Formula & Space group & Functional & V/N [Å³ per atom] \\
\hline
TaNbC & P3m1 & r2SCAN & 14 \\